Computed values

When a Ge_Si center (next to 1 Mo, 5 Si and 4 W) in orthorhombic W2MoSi6 [Immm] (1 of 18 replaced) is calculated with DFT (PBE), the unit cell dimension a is 3.231 angstrom, the lattice constant b is 7.885 angstrom, the lattice parameter c is 9.693 angstrom, the mean dopant–neighbour distance over the 10 closest atoms is 2.657 angstrom and the relative change in volume per atom is 0.711 %.
We ran DFT (r2SCAN) on an Au_Zn center in chalcopyrite zinc germanium diphosphide (10% Au-doped) and found that its unit cell dimension a is 5.464 angstrom, its lattice parameter c is 10.69 angstrom, its mean dopant–neighbour distance over the 4 closest atoms is 2.397 angstrom and its relative change in volume per atom is 0.374 %.